Computed values

[HSE06+D3(BJ)] ordered In0.75Ga0.25Te0.5Se0.25S0.25 (space group Cm), +4.5% shear strain between [001] and [010] (remark: without LO-TO splitting): ω_max(Γ) = 296 cm^-1
[HSE06] AlPd2Y (space group P63/mmc), at 12 GPa: average DOS within approximately ±0.2 eV of the Fermi level = 0.442 states/eV per atom
[PBEsol] wurtzite AlP: maximum zone-centre phonon frequency ω_max of the modelled cell = 432.9 cm^-1
[PET-OMAD-S (machine-learned potential)] ordered Al0.5Ga0.5As0.5Sb0.5 (space group R3m): wavenumber of the lowest-lying optical phonon at the Brillouin zone centre (negative if imaginary) = 54.01 cm^-1, average κ_L at 300 K = 21.37 W/(m K), κ_L perpendicular to c at 300 K = 20.63 W/(m K), κ_ph ∥ c at 300 K = 22.85 W/(m K), average κ_L at 300 K (isotopically pure) = 21.70 W/(m K)
[r²SCAN] Ge2SiTi3Zn6 (space group C2/m): cell volume per atom = 14 Å³ per atom
[PBEsol] C54 TiSi2 (space group Fddd) (remark: without LO-TO splitting): ω_max(Γ) = 440 cm^-1
[HSE06] Ag2Hf3Pd (space group P4/mmm): average DOS within approximately ±0.2 eV of the Fermi level = 0.859 states/eV per atom
[r2SCAN+D3(BJ)] Sc2SiGeSe6 (space group R3): maximum zone-centre phonon frequency ω_max of the modelled cell = 465.3 cm^-1, enthalpy of mixing ΔH_mix from the R-3 end members ScSiSe3 and ScGeSe3 = -0.064 meV/atom
[r²SCAN] Rb2KTlI4 (space group P2/m), -2.4% uniaxial strain along [100]: ΔE vs. the undeformed cell = 0.872 meV/atom, σ (uniaxial, tension positive) = -0.238 GPa
[PET-OMat-S (machine-learned potential)] AgBa2Br5 (space group C2/c): Hill shear modulus = 7.41 GPa, VRH-averaged elastic modulus E = 19.79 GPa, VRH Poisson's ratio = 0.336, polycrystalline longitudinal sound velocity = 2.521 km/s, speed of sound (shear waves, polycrystal) = 1.252 km/s, elastic Debye temperature θ_D = 128.7 K
[PBEsol] ordered CdSe0.5S0.5 (space group P-4m2): cell volume per atom = 26 Å³ per atom
[PBEsol] CuGaO2 (space group I-42d): wavenumber of the lowest-lying optical phonon at the Brillouin zone centre (negative if imaginary) = -75.24 cm^-1
[PBEsol] ordered ZnS0.5Se0.25Te0.25 (space group R3m): cell volume per atom = 18 Å³ per atom
[HSE06] BaHfSb2 (space group R-3m), on the lattice of BaHfAs2 (remark: without LO-TO splitting): ω_max(Γ) = 190 cm^-1
[PET-OMAD-S (machine-learned potential)] chalcopyrite ZnSiP2 (space group I-42d), -1% biaxial strain in the (100) plane: cell volume per atom = 19 Å³ per atom
[HSE06+D3(BJ)] Sn3S5Te (space group P31m): calculated direct gap E_g,dir = 1.902 eV